Calculated properties

B12NaSr (Fm-3m) | r2SCAN | volume per atom 10.3 A^3/atom